DFT results

ScNi5Al4 (P4/mmm), Ag substituting for Ni (14-fold site), 1 in 20 / rev-vdW-DF2 (remark: doubtful: it includes the strain energy of another functional's geometry) / substitutional energy: 1.56 eV
orthorhombic Al3Ta5 (Fmmm), Hf-for-Ta substitution (Hf_{Ta}) (14-fold site), substituted fraction x = 1/20 / optB86b-vdW (remark: doubtful: it includes the strain energy of another functional's geometry) / substitutional energy: 0.16 eV
rhombohedral CaGe2P2 (R-3m), Sn-for-Ge substitution (Sn_{Ge}), substituted fraction x = 1/14 / PET-OMat-S (machine-learned potential) (remark: doubtful: it includes the strain energy of another functional's geometry) / substitutional energy: -0.10 eV
trigonal NiHf6Te2 (P31m), Br-for-Te substitution (Br_{Te}), substituted fraction x = 1/6 / HSE06 / substitutional energy: 2.16 eV
OII-HfO2, Cd-for-Hf substitution (Cd_{Hf}), substituted fraction x = 1/8 / PBEsol / substitutional energy: 10.44 eV
In5Ga3Te2Se6 (P1), Pb substituting for In (site 1 of 5), 1 in 10 / LDA (remark: doubtful: it includes the strain energy of another functional's geometry) / substitutional energy: 1.24 eV
cubic Zn4SSe3 (P-43m), Sb-for-S substitution (Sb_{S}), substituted fraction x = 1/4 / LDA (remark: doubtful: it includes the strain energy of another functional's geometry) / substitutional energy: 2.91 eV
trigonal Ti3Hf3C2N4 (P3m1), Zr-for-Hf substitution (Zr_{Hf}) (site 3 of 3), substituted fraction x = 1/12 / PBEsol / substitutional energy: 0.14 eV
orthorhombic SnAg2Ba5 (Fmmm), Pd-for-Ag substitution (Pd_{Ag}), substituted fraction x = 1/8 / PBEsol / substitutional energy: -0.65 eV
Cs2CaCd2Te4 (P-1), Ba substituting for Cs, 1 in 8 / r²SCAN+rVV10+SOC (remark: doubtful: it includes the strain energy of another functional's geometry) / substitutional energy: 0.10 eV
trirutile-type Ta2NiO6, Sn-for-Ta substitution (Sn_{Ta}), substituted fraction x = 1/8 / PBEsol / substitutional energy: 5.26 eV
monoclinic TiHfS2Se2 (C2/m), P-for-S substitution (P_{S}), substituted fraction x = 1/12 / HSE06+D3(BJ) / substitutional energy: 2.75 eV
monoclinic TaZrHf2S8 (Cm), Se-for-S substitution (Se_{S}) (site 6 of 8), substituted fraction x = 1/16 / PET-OMat-S (machine-learned potential) (remark: doubtful: it includes the strain energy of another functional's geometry) / substitutional energy: 0.35 eV
monoclinic SnHfGe2O8 (Pm), S-for-O substitution (S_{O}) (site 6 of 8), substituted fraction x = 1/32 / SevenNet-0 (machine-learned potential) / substitutional energy: 3.95 eV
hexagonal CrBa3N3 (P6_3/m), O-for-N substitution (O_{N}), substituted fraction x = 1/12 / r2SCAN / substitutional energy: -2.77 eV
monoclinic PdCo2Ti8Sb4 (C2), Hf-for-Ti substitution (Hf_{Ti}), substituted fraction x = 1/16 / vdW-DF3-opt2 (remark: doubtful: it includes the strain energy of another functional's geometry) / substitutional energy: 0.08 eV